Calculated properties

According to r2SCAN+U+rVV10, ordered Hf₀.₅Ti₀.₅Cl₃ (P-31c) has an electron occupation of the 5d subshell per hafnium atom of 2.4, an electron occupation of the 3d subshell per titanium atom of 2.6, an occupied Ti 3d band center relative to the valence band maximum of -1.39 eV, an electron occupation of the 3p subshell per chlorine atom of 5.4 and an occupied Cl 3p band center relative to the valence band maximum of -4.29 eV.

At the r2SCAN+rVV10 level, LaPtSb (P3m1) shows an electron occupation of the 5s subshell per antimony atom of 1.5, an antimony 5s band centre (filled states only, Fermi level at zero) of -9.96 eV, an electron occupation of the 5p subshell per antimony atom of 3.6 and an antimony 5p band centre (filled states only, Fermi level at zero) of -3.18 eV.

At the DFT (r2SCAN) level, In₅AuLa₆ (Immm) shows an electron occupation of the 5d subshell per lanthanum atom of 2.1, a lanthanum 5d band centre (filled states only, Fermi level at zero) of -1.85 eV, an electron occupation of the 4f subshell per lanthanum atom of 0.1, a lanthanum 4f band centre (filled states only, Fermi level at zero) of -1.15 eV, an electron occupation of the 5d subshell per gold atom of 9.6 and a gold 5d band centre (filled states only, Fermi level at zero) of -4.52 eV.

According to DFT (r2SCAN), NaCeP2S6 (P-1) has an electron occupation of the 5d subshell per cerium atom of 1.7, an electron occupation of the 4f subshell per cerium atom of 1.2, an occupied Ce 4f band center relative to the valence band maximum of -0.23 eV, an electron occupation of the 3p subshell per phosphorus atom of 2.9, an electron occupation of the 3p subshell per sulfur atom of 4.6 and an occupied S 3p band center relative to the valence band maximum of -3.20 eV.